Simulation summary

- gas-phase dissociative electron attachment e⁻ + SiMe3(NHMe) → SiMe3 + NHMe⁻: ωB97M-V//ωB97X-D3(BJ) (remark: not checked against measurements) E_th (thermochemical, 0 K) 4.03 eV
- the gas-phase dissociative electron attachment e⁻ + PhCN → C7H4N (SMILES N#Cc1[c]cccc1) + H⁻, parent molecule: benzonitrile: CCSD(T)//ωB97X-D3(BJ) (remark: not checked against measurements) E_th (thermochemical, 0 K) 4.15 eV